Calculated properties

Crystal & Symmetry & System & Theory & Remark & Result \\
\hline
K2CuI & Cmcm & - & r²SCAN & - & E$_f$ -0.68 eV atom⁻¹ \\
tetragonal ordered Ti$_{0.25}$Hf$_{0.25}$Zr$_{0.5}$ & P4/mmm & - & HSE & - & mean atomic volume 21.8 Å^3/atom \\
KHI2 & I4/mcm & - & PET-OMat-S (machine-learned potential) & without LO-TO splitting & highest Γ-point phonon frequency 772 cm⁻¹ \\
cubic GaMn$_3$N & Pm-3m & - & BEEF-vdW & doubtful: the cells may be in different spin or electronic states, so their differences needn't come from the stated change & D(E) averaged from about 0.2 eV below to about 0.2 eV above E$_F$ 0.778 states/eV per atom \\
BaSrCa2Sb2O & I4mm & -3.6% biaxial strain in the (001) plane & PBEsol0 & - & lowest zone-centre optic mode frequency (negative when imaginary) 65.81 cm⁻¹ \\
rhombohedral AsKTe$_2$ & R3m & - & DFT-LDA & - & calculated E$_g$ (direct) 1.188 eV \\
CsIn4Br5 & I4/m & - & LAK & doubtful: it includes the strain energy of another functional's geometry & E$_f$ -1.25 eV atom⁻¹ \\
monoclinic Fe$_3$Ni$_2$ & C2/m & - & GGA-PBEsol & - & calculated band gap E$_g$ 0.00 eV \\